Calculated properties

When EuCrF5 [No. 14] is calculated with r²SCAN+U, the states at the Fermi level per eV per atom of its element (Eu 5d) is 0.010, the states at the Fermi level per eV per atom of its element (Eu 4f) is 4.21, the states at the Fermi level per eV per atom of its element (Cr 3d) is 0.39 and the states at the Fermi level per eV per atom of its element (F 2p) is 0.022.
We ran r2SCAN meta-GGA on La3MgIn [No. 63] and found that its states at the Fermi level per eV per atom of its element (La 5d) is 0.83, its states at the Fermi level per eV per atom of its element (La 4f) is 0.089, its states at the Fermi level per eV per atom of its element (In 5s) is 0.019 and its states at the Fermi level per eV per atom of its element (In 5p) is 0.33.
We ran r2SCAN meta-GGA on Co2Ni2Ir5 [No. 12] and found that its states at the Fermi level per eV per atom of its element (Co 3d) is 1.06, its states at the Fermi level per eV per atom of its element (Ni 3d) is 0.88 and its states at the Fermi level per eV per atom of its element (Ir 5d) is 0.94.
When CuZnAl2 [R-3m] is calculated with r2SCAN meta-GGA, the states at the Fermi level per eV per atom of its element (Cu 3d) is 0.085, the states at the Fermi level per eV per atom of its element (Zn 3d) is 0.010 and the states at the Fermi level per eV per atom of its element (Al 3p) is 0.21.
When LiRuSn4 [No. 140] is calculated with r2SCAN meta-GGA, the states at the Fermi level per eV per atom of its element (Ru 4d) is 0.47, the states at the Fermi level per eV per atom of its element (Sn 5s) is 0.052 and the states at the Fermi level per eV per atom of its element (Sn 5p) is 0.36.
We ran r2SCAN meta-GGA on BaMgAu2Ga2 [No. 164] and found that its states at the Fermi level per eV per atom of its element (Ba 5d) is 0.54, its states at the Fermi level per eV per atom of its element (Au 5d) is 0.078, its states at the Fermi level per eV per atom of its element (Ga 4s) is 0.039 and its states at the Fermi level per eV per atom of its element (Ga 4p) is 0.59.
When Pd12Cu6Te [No. 148] is calculated with r2SCAN meta-GGA, the states at the Fermi level per eV per atom of its element (Pd 4d) is 0.77, the states at the Fermi level per eV per atom of its element (Cu 3d) is 0.22, the states at the Fermi level per eV per atom of its element (Te 5s) is 0.15 and the states at the Fermi level per eV per atom of its element (Te 5p) is 0.51.
We ran r2SCAN meta-GGA on Au6InGa2 [No. 15] and found that its states at the Fermi level per eV per atom of its element (Au 5d) is 0.077, its states at the Fermi level per eV per atom of its element (In 5s) is 0.10, its states at the Fermi level per eV per atom of its element (In 5p) is 0.32, its states at the Fermi level per eV per atom of its element (Ga 4s) is 0.11 and its states at the Fermi level per eV per atom of its element (Ga 4p) is 0.33.
When CoPd2Te4 [No. 12] is calculated with r2SCAN meta-GGA, the states at the Fermi level per eV per atom of its element (Co 3d) is 0.83, the states at the Fermi level per eV per atom of its element (Pd 4d) is 0.41, the states at the Fermi level per eV per atom of its element (Te 5s) is 0.039 and the states at the Fermi level per eV per atom of its element (Te 5p) is 0.52.
When La3FeGa3Ge2 [No. 189] is calculated with r2SCAN meta-GGA, the states at the Fermi level per eV per atom of its element (Ge 4p) is 0.093.
When Li2Pd3Ag4 [C2/m] is calculated with r2SCAN meta-GGA, the states at the Fermi level per eV per atom of its element (Pd 4d) is 0.31 and the states at the Fermi level per eV per atom of its element (Ag 4d) is 0.048.
We ran r2SCAN meta-GGA on Mg2AgSn [No. 123] and found that its states at the Fermi level per eV per atom of its element (Ag 4d) is 0.048, its states at the Fermi level per eV per atom of its element (Sn 5s) is 0.040 and its states at the Fermi level per eV per atom of its element (Sn 5p) is 0.59.